Within r2SCAN ΔSCF on r2SCAN+rVV10 geometries, a C atom (in C13H17HfO; bonded to H, 2 C and Hf, and to Ru of the surface; one of 2 alike) of reacted Hf(MeCp)2Me(OMe) (split into C13H17HfO (on Ru) and CH3 (on Ru)) on bare Ru(0001) slab (coverage 0.63 per nm²) (remark: not checked against measurements; other products may be lower) is found to have a core-level C 1s binding-energy shift (relative to C bonded to H, 2 C and Hf in gaseous Hf(MeCp)2Me(OMe), a mean over 4 such atoms, after adding the adsorbate-free surface's work function) of -0.24 eV, an initial-state part of the C 1s shift (relative to C bonded to H, 2 C and Hf in gaseous Hf(MeCp)2Me(OMe), a mean over 4 such atoms, after adding the adsorbate-free surface's work function) of 2.10 eV and a final-state (screening) part of the C 1s shift (relative to C bonded to H, 2 C and Hf in gaseous Hf(MeCp)2Me(OMe), a mean over 4 such atoms, after adding the adsorbate-free surface's work function) of -2.34 eV. Within RPBE ΔSCF on r2SCAN+rVV10 geometries, a C atom (bonded to H, 2 C and Ru; one of 3 alike) of intact adsorbed (benzene)(1,3-cyclohexadiene)ruthenium on bare Mo(110) (coverage 0.89 per nm²) (remark: not checked against measurements; partly dissociated, with a bond stretched by over 18%; a charge-transfer final state, so the main line may lie higher) is found to have a core-level C 1s binding-energy shift (relative to C bonded to H, 2 C and Ru in gaseous Ru(C6H6)(chd), a weighted mean over 8 such atoms, after adding the adsorbate-free surface's work function) of -0.88 eV.